Calculated properties

Task: estimate the r2SCAN+rVV10 result for LiGaN4H8 (space group P2_1/c).
Answer: Ga quadrupolar coupling magnitude 5.37 MHz and highest zero-field quadrupole resonance frequency of the Ga nuclei 2.79 MHz

Task: estimate the r2SCAN+rVV10 shifted to the HSE06 gap result for ThAg2Ba2Se5 (space group C2/m).
Answer: calculated onset energy in excess of the band gap Eg 0.29 eV, direct absorption edge (α = 10 μm⁻¹) 3.20 eV, linear absorption coefficient (direct transitions, 589 nm) 1.3 per μm and ideal solar cell efficiency η (thickness L = 0.5 μm, direct absorption) 15.9 %

Q: What does r2SCAN give for IrCr3 (space group Pm-3n)?
A: The unscreened plasma energy of the conduction electrons is 2.59 eV, the lowest plasmon excitation energy is 10.55 eV, the solar absorptance at zero transmittance is 38 %, the luminous transmittance of a 10 nm thick film is 12 % and the mean ε2 over 800–2500 nm (interband only, no Drude term) is 50.

Q: What does r2SCAN give for Ti6Ge2As (space group P-62m)?
A: The 3d orbital population per Ti atom (occupied states) is 3.0, the DOS-weighted average of E − EF over occupied Ti 3d states is -1.57 eV, the 4s orbital population per Ge atom (occupied states) is 1.4, the DOS-weighted average of E − EF over occupied Ge 4s states is -9.17 eV, the 4p orbital population per Ge atom (occupied states) is 3.3 and the DOS-weighted average of E − EF over occupied Ge 4p states is -3.03 eV.